DFT results

formula, system, theory, remark, isotropic ²⁹Si hyperfine coupling a [MHz], axial ²⁹Si hyperfine coupling b (A∥ = a + 2b) [MHz]
Si, "manganese at a substitutional site, charge -1, spin 2, about Cs symmetry, nucleus: Si with 4 Si at 2.33 to 2.36 Å, 3.87 Å from the atom with the most spin, mean of 2 alike", PBEsol on HSE06 geometries, may be spin-contaminated; the isotropic part lacks core polarization, -5.47, -0.36